Compound, Space group, Theory, Ti–N nearest-neighbor distance [Å], Sc–N nearest-neighbor distance [Å], Zr–N nearest-neighbor distance [Å]
Ti₂ZrScN₄, P2/m, DFT-r2SCAN, 2.15, 2.22, 2.24